Compound & Space group & System & Theory & Remark & Result \\
\hline
Mg$_{8}$Rh$_{2}$Au & C2/m & (001) surface plane, 6.2 Å film & HSE06 hybrid DFT & - & calculated bandgap 0.00 eV \\
Bi5SbTe4S5 & Cm & - & r2SCAN+D3(BJ) & - & formation enthalpy -0.33 eV/atom \\
scheelite lutetium orthovanadate & - & Ag$_{\mathrm{Lu}}$, 1 in 8 & HSE06 hybrid DFT & - & substitution energy E$_{sub}$ 12.47 eV \\
NbSi & P2$_{1}$3 & (001) surface plane, 7.5 Å film & r2SCAN meta-GGA & - & surface energy per unit area 1.98 J m-2 \\
Hf$_{2}$Ru$_{6}$C & Fm$\bar{3}$m & - & DFT (PBEsol) & - & formation enthalpy -0.34 eV/atom \\
ordered Mg$_{0.8}$Cd$_{0.2}$Te & R3m & - & PET-MAD-S 1.6 (machine-learned potential) & - & average volume per atom 34.0 Å³/atom \\
HfZr$_{2}$Ag & P4/mmm & (110) surface plane, 11.1 Å film & SCAN+rVV10 & - & vacuum work function 3.92 eV \\
Li$_{2}$TaO$_{3}$ & Fddd & Cd$_{\mathrm{Li}}$ (site 1 of 2), 12.5% Cd & r2SCAN meta-GGA & doubtful: a missing or small moment may come from starting with too little spin, or none & calculated occupied-unoccupied gap 0.000 eV \\
NbWSe3Te & P3m1 & Sb substituting for Te (site 2 of 2), 1 in 6 & DFT-LDA & - & density of states within about 0.4 eV of the Fermi energy 0.554 states/eV per atom \\
Ta$_{2}$NbMo$_{2}$S$_{10}$ & P1 & Sb$_{\mathrm{S}}$ (site 5 of 10), 1 in 20 & rVV10 & - & density of states within about 0.4 eV of the Fermi energy 0.458 states/eV per atom \\
hexagonal Ti$_{3}$Sn & - & Na$_{\mathrm{Sn}}$, 1 in 6 & DFT (PBEsol) & - & density of states within about 0.4 eV of the Fermi energy 1.190 states/eV per atom \\
Rb$_{2}$Cd$_{2}$SSe$_{2}$ & C2/m & neutral V$_{\mathrm{Cd}}$, 28-atom cell & r2SCAN meta-GGA & - & maximum site-projected spin moment 0.410 Bohr magnetons \\
Co$_{3}$Ga$_{4}$ & R$\bar{3}$m & - & r2SCAN meta-GGA & - & density of states within about 0.4 eV of the Fermi energy 0.689 states/eV per atom \\
BaRh$_{4}$O$_{8}$ & R$\bar{3}$m & P$_{\mathrm{O}}$ (site 1 of 2), 1 in 16 & r2SCAN meta-GGA & - & a-axis lattice constant 6.114 angstrom; c-axis length 18.41 angstrom; average of the 3 shortest interatomic distances from the doping site 2.311 angstrom; lattice volume change on a per-atom basis 0.112 % \\
Ca2PtNiN & P4/mmm & Pd_Pt, on 1 of 6 sublattice sites & r2SCAN meta-GGA & - & density of states within about 0.4 eV of the Fermi energy 0.371 states/eV per atom \\
Sn3Sb2As & I4/mmm & (100) surface, 8.5 Å film & r2SCAN+SOC & - & vacuum work function 4.87 eV \\